First-principles data

Formula; Case; Method; Remark; Result
C DB (C3≡C•, central C on a top-layer Si site) near the SiO2/4H-SiC interface (polar faces, model 4); 0.9 Å into the 4H-SiC from interface 1, the Si face, (0001), of 4H-SiC against SiO2, total charge 0, reaction: C-H + HF → C-F + H2; r2SCAN + transition-state theory with a kT/h prefactor; "one path at one site in one model; an end point may not be fully relaxed; more than one step, with one saddle converged; a lower spin state wasn't relaxed; not checked against measurements"; "log10 kf (kf in s⁻¹, ZPE-corrected) at 125 °C -33.5; log10 kf (kf in s⁻¹, ZPE-corrected) at 400 °C -14.3; log10(k_rev/s⁻¹) with zero-point energy correction at 125 °C -24.2; log10(k_rev/s⁻¹) with zero-point energy correction at 400 °C -8.8"
SiO2/Si0.75Ge0.25(001) interface with the Si0.75Ge0.25 strained to Si; Si dangling bond (backed by two Si and one Ge, a centre of the Pb family) near the interface, 0.9 Å into the Si0.75Ge0.25 from interface 1, total charge 0, reaction: Si-Cl + H2O → Si-OH + HCl; RPBE + transition-state theory with a kT/h prefactor; "one path at one site in one model; not checked against measurements"; "log10 kf (kf in s⁻¹, ZPE-corrected) at 125 °C 5.3; log10 kf (kf in s⁻¹, ZPE-corrected) at 400 °C 8.7; log10(k_rev/s⁻¹) with zero-point energy correction at 125 °C 10.4; log10(k_rev/s⁻¹) with zero-point energy correction at 400 °C 11.6"
near-interfacial oxygen vacancy in the SiO2/Si(001) system; 0.0 Å into the Si from interface 1, total charge 0, reaction: Si-Si + H2 → Si-H + H-Si; r2SCAN + transition-state theory with a kT/h prefactor; "one path at one site in one model; the reactants have a lower arrangement; not checked against measurements"; "log10 kf (kf in s⁻¹, ZPE-corrected) at 125 °C -3.9; log10 kf (kf in s⁻¹, ZPE-corrected) at 400 °C 3.2"
regular Hf-O bond near the interface of HfO2/nitrided SiO2 on Si(001); 1.1 Å into the amorphous SiO2 from interface 2, the first interface of SiO2 with HfO2, total charge 0, reaction: Hf-O + H2O → Hf-OH + H-O; HSE06 + transition-state theory with a kT/h prefactor; "one path at one site in one model; no saddle lies above both ends; not checked against measurements"; "log10 kf (kf in s⁻¹, ZPE-corrected) at 125 °C -14.6; log10 kf (kf in s⁻¹, ZPE-corrected) at 400 °C -3.1"
missing O atom near the interface of amorphous HfO2 with amorphous InGa3Zn2O8; 0.2 Å into the amorphous HfO2 from interface 1, total charge +1, reaction: H in the O vacancy → the vacancy + H on a nearby anion; HSE06 + transition-state theory with a kT/h prefactor; "one path at one site in one model; not checked against measurements"; "log10 kf (kf in s⁻¹, ZPE-corrected) at 125 °C 0.7; log10 kf (kf in s⁻¹, ZPE-corrected) at 400 °C 5.9; log10(k_rev/s⁻¹) with zero-point energy correction at 125 °C 6.8; log10(k_rev/s⁻¹) with zero-point energy correction at 400 °C 9.5"
pristine In–O bond near the a-SiO2/a-InGaZnO4 interface (structural model 2); 0.2 Å into the amorphous SiO2 from interface 2, total charge 0, reaction: In-O + H2O → In-OH + H-O; RPBE + transition-state theory with a kT/h prefactor; "one path at one site in one model; the bonds that change differ from those named; the reactants have a lower arrangement; not checked against measurements"; "log10 kf (kf in s⁻¹, ZPE-corrected) at 125 °C 3.2; log10 kf (kf in s⁻¹, ZPE-corrected) at 400 °C 7.4"
Ge2O≡Si• center near the interface of HfO2/SiO2 with Si0.75Ge0.25(001) coherently strained to Si; 0.4 Å into the Si0.75Ge0.25 from interface 4, the lower (001) face of Si0.75Ge0.25 against SiO2, total charge 0, reaction: Si-H + HF → Si-F + H2; RPBE + transition-state theory with a kT/h prefactor; "one path at one site in one model; not checked against measurements"; "log10 kf (kf in s⁻¹, ZPE-corrected) at 125 °C -6.7; log10 kf (kf in s⁻¹, ZPE-corrected) at 400 °C 1.5"
missing O atom near the interface of amorphous HfO2 with amorphous InGaZnO4; 2.0 Å into the amorphous InGaZnO4 from interface 2, total charge 0, reaction: the O vacancy + H2 → 2 H on its cations; RPBE + transition-state theory with a kT/h prefactor; "one path at one site in one model; not checked against measurements"; "log10 kf (kf in s⁻¹, ZPE-corrected) at 125 °C 2.9; log10 kf (kf in s⁻¹, ZPE-corrected) at 400 °C 7.2; log10(k_rev/s⁻¹) with zero-point energy correction at 125 °C 1.5; log10(k_rev/s⁻¹) with zero-point energy correction at 400 °C 6.4"
a regular Ge-Ge bond near the interface of GeO2 on Ge(001); 1.1 Å into the Ge from interface 1, total charge 0, reaction: Ge-Ge + H2O → Ge-OH + H-Ge; r2SCAN+rVV10 + transition-state theory with a kT/h prefactor; "one path at one site in one model; an end point may not be fully relaxed; not checked against measurements"; "log10 kf (kf in s⁻¹, ZPE-corrected) at 125 °C -16.2; log10 kf (kf in s⁻¹, ZPE-corrected) at 400 °C -4.1; log10(k_rev/s⁻¹) with zero-point energy correction at 125 °C 1.6; log10(k_rev/s⁻¹) with zero-point energy correction at 400 °C 6.4"